First-principles data

compound & symmetry & case & method & remark & result & measured \\
\hline
aluminum niobate & Cmmm & - & LDA & - & mean atomic volume 10.0 Å^3/atom & - \\
In3AlAs4 & R3m & Si substituting for As (site 2 of 4), 25% Si & PBEsol & - & lattice constant a 4.194 angstrom; cell length c 42.00 angstrom; ⟨d⟩ from the doped site to its 4 NNs 2.571 angstrom; lattice volume change on a per-atom basis -0.667 % & - \\
TiMo (100) surface & Cmmm & 7.9-Å-thick slab & PBE & - & average nearest-neighbor distance 2.601 angstrom; separation of the film's two opposite outermost atomic planes 6.224 angstrom; minimum interatomic distance 2.551 angstrom & - \\
α-cristobalite silica (001) surface & P4_12_12 & 10.3-Å-thick slab & r²SCAN & - & VBM depth below vacuum 8.23 eV & SiO2 (amorphous): ionisation energy 9.4 eV \\
tr6-calcium disilicide (11-20) surface & - & 3.9-Å-thick slab & r2SCAN+rVV10 & doubtful: it includes the strain energy of another functional's geometry & E_surf 1.04 J m⁻² & - \\
TaNO (001) surface & C2/m & 19.2-Å-thick slab & PBEsol & - & E_surf 1.26 J m⁻² & - \\
InAlPSb & R3m & (11-20) surface, 4.3 Å film & PW91 & - & VBM depth below vacuum 5.22 eV & - \\
RuTi (110) surface & Pm-3m & 6.4-Å-thick slab & SevenNet-0 (machine-learned potential) & - & E_surf 1.77 J m⁻² & - \\
vacancy-ordered double perovskite cesium tin(IV) chloride (111) surface & Fm-3m & 6.2-Å-thick slab & LDA & - & E_surf 0.15 J m⁻² & - \\
LaCu2Ge2 & I4/mmm & (100) surface, 4.2 Å film & PBEsol & - & E_vac − E_F 3.96 eV & - \\
lithium aluminum oxide (001) surface & P4_12_12 & 7.9-Å-thick slab & rigid-ion Morse (force field) & - & E_surf 2.01 J m⁻² & - \\
NbTi3C4 & Pmmm & B substituting for C (site 2 of 3), 25% B & PBEsol & - & lattice constant a 3.089 angstrom; cell parameter along the b axis 4.374 angstrom; cell length c 6.198 angstrom; ⟨d⟩ from the doped site to its 6 NNs 2.210 angstrom; lattice volume change on a per-atom basis 2.611 % & - \\